Within optB88-vdW//rev-vdW-DF2, MoBr4(g) + 10/3 SiH3N(CH3)2(g) → MoSi2(s) + 4/3 SiBr3N(CH3)2(g) + 2 CH3NCH2(g) + 6 H2(g) (remark: this method missed its lab check, putting depositions too far uphill) is found to have a ΔE_elec of reaction of -0.80 eV, a thermodynamic driving force as ΔG of reaction at 200 °C, each gas at 1 bar of -3.78 eV, a thermodynamic driving force as ΔG of reaction at 300 °C, each gas at 1 bar of -4.29 eV and a thermodynamic driving force as ΔG of reaction at 400 °C, each gas at 1 bar of -4.82 eV.